Simulation summary

Within PET-OMAD-S+D3(BJ) (machine-learned potential), MgBeSnPbP4 (space group Ama2) is found to have an energy of formation of -0.06 eV/atom.